{"compound": "reaction Pt(MeCp)* + H* → Pt* + MeCpH* on Si-terminated PtSi(011) (axes b < a < c)", "system": "MeCpH: 1-methylcyclopentadiene", "method": "rev-vdW-DF2", "remark": "the saddle is only one stage's, and another may be higher; DFT didn't follow the whole path; the saddle is mainly another motion than the bond's breaking", "breaking Pt-C bond distance at the TS [Å]": 2.14, "d(C–H) at the transition state for the incipient bond [Å]": 1.10, "absolute value of the transition-state imaginary frequency, frozen slab [1/cm]": 47, "Bader charge on the adsorbate in the transition state (net) [e]": -1.41, "ΔZPE‡ (forward) [eV]": 0.09}